Calculated properties

- cyclo[C(CH2)CCHCHCH]_ad + O_ad → cyclo[C(CH)CCHCHCH]_ad + OH_ad on the (111) surface of Pt: rev-vdW-DF2 C-H distance in the transition state (breaking bond) 1.35 Å, H-O distance in the transition state (forming bond) 1.28 Å, magnitude of the transition state's imaginary frequency (rigid slab) 1410 cm-1, net Bader charge on the adsorbate in the transition state -0.62 e, zero-point correction to the forward barrier -0.15 eV
- single Zn adatom on a pseudomorphic Zn overlayer one atomic layer thick on Cu(111): RPBE (remark: the same calculation in r2SCAN+rVV10 missed its lab check on metal adatoms; the added element's arrangement is assumed) adsorption energy from the free atom (negative if bound) -0.014 eV
- amorphous Si3N4 with 4.3 NH2 and 4.3 NH per nm², carrying the product of N-H* + Ru(EtCp)(dmpd) → N-Ru(EtCp)* + Hdmpd, reaction Ru(EtCp)* + H2 → RuH(EtCp)* + H* (with that H on an atom that held the fragment), in-plane cell area 1.16 nm²: optB88-vdW//r2SCAN+rVV10 (remark: not checked against measurements; a higher saddle may lie on the way; an unconfirmed saddle; includes a rearrangement of the surface; its edge-sharing tetrahedra may be unusually reactive; one patch of a glass that a learned potential made; the precursor's own reaction is doubtful; the reference surface relaxed to a lower form; the slab has a lower form) activation barrier (from the adsorbed state) 1.01 eV
- H2/Co(0001), clean surface, non-dissociative adsorption, θ = 1.19 nm⁻²: RPBE (remark: partly dissociated, with a bond stretched by over 18%; at best metastable, as a reacted form is lower in r2SCAN+rVV10) shortest bond from adsorbate H to surface Co 1.63 Å
- amorphous SiO2 surface with 4.1 OH groups per nm², band of the O-H stretch of weakly hydrogen-bonded OH bonded to Si (one mode per cell) at the reacting site before the step O-H* + HfCl4 → O-HfCl3* + HCl, 1.5 nm² per periodic cell: rev-vdW-DF2 (remark: one small patch, and a learned potential made the glass) mean length of the stretching bonds 0.978 Å
- Mo (Im-3m), substitutional Rh on the Mo site at the maximum of the generalized stacking fault energy (GSFE) curve for 1/2[11-1] slip on the (112) plane: RPBE on r2SCAN geometries (remark: not checked against measurements) segregation energy (on the site nearest the fault plane, negative if bound) -0.881 eV
- cubic zinc-blende Al0.67Sc0.33N with 8.33% of the cations substituted by La, fully relaxed, single Al28Sc16La4N48 SQS: r2SCAN (remark: not checked against measurements) lattice constant a 4.632 Å
- BF3/Si(111):CH3, with each top-layer Si bonded to a single CH3, non-dissociative adsorption, θ = 0.87 nm⁻²: ωB97M-V//r2SCAN+rVV10 (remark: not checked against measurements; at best metastable, as a reacted form is lower in r2SCAN+rVV10) adsorption energy (negative if bound) -0.21 eV
- AlN (P63mc), inversion domain boundary of the type IDB* on (10-10), with 10×10²⁰ free holes per cm³: r2SCAN expansion normal to the fault 0.028 Å
- reaction ZrHF3(g) + e⁻ → ZrF3⁺(g) + H(g) + 2e⁻: PBE0-D3(BJ)//ωB97X-D3(BJ) (remark: not checked against measurements) thermochemical threshold energy at 0 K 10.92 eV
- vacant O site in amorphous In–Ga–Zn oxide (In:Ga:Zn = 1:1:4), realization no. 1 of the 156-atom cell, electron chemical potential at the CBM, atomic reference ½O2: HISS (remark: a learned potential made the glass; not checked against measurements) formation energy at the most stable site (charge +2) 3.20 eV, formation energy at the most stable site (charge 0) 2.78 eV
- amorphous Al2O3 with 7.2 OH per nm², etch step *Al + *OH + HBr(g) → *Al-Br + H2O(g) (HBr turning OH into H2O), 1.11 nm² cell: HSE06-D3(BJ)//r2SCAN+rVV10 (remark: not checked against measurements; one patch of a glass that a learned potential made; other bonds change too; the surface is metastable, as it has a lower form) reaction energy (from the separated reactants to the separated products) -0.41 eV, reaction energy (from the separated reactants to the adsorbed products, before desorption) -0.85 eV